DFT results

Task: estimate the ωB97X-D3(BJ) result for gaseous ZrCl2(OMe)2⁻ (doublet, anion of: dichlorodimethoxozirconium).
Answer: O–Zr–O interatomic angle 146 °